Simulation summary

Q: What does DFT (r2SCAN) give for Co$_5$Fe$_3$ [No. 123]?
A: The maximum on-site magnetic moment is 3.06 μB, the volume magnetization μ$_{0M}$ is 2.34 T, the absolute DOS spin polarization at E$_F$ is 67 % and the energy gain of the FM state over the most stable alternative spin configuration is 144 meV per magnetic atom.